Calculated properties

Task: estimate the rev-vdW-DF2 result for MoBr4* → MoBr3* + Br* on Mo(110) already carrying 10.7 × 10¹⁴ NH/cm² (1.12 nm² cell) (remark: this method missed its lab check on clean surfaces' barriers).
Answer: E_a,app (from the gas-phase reactant) -3.16 eV

Task: estimate the optB88-vdW//rev-vdW-DF2 result for the reaction Ru(cymene)(tmm)* → Ru(cyclo[C(C(CH3)2)CHCHC(CH3)CHCH])(tmm)* + H* on Ru(0001) precovered with 10.1 H per nm² (1.59 nm² cell, cymene: p-cymene, tmm: trimethylenemethane) (remark: the same calculation in rev-vdW-DF2 missed its lab check on clean surfaces' barriers; the search may have missed a lower arrangement of the layer; any barrier to entering the layer is left out).
Answer: E_a,app (from the gas-phase reactant) -1.06 eV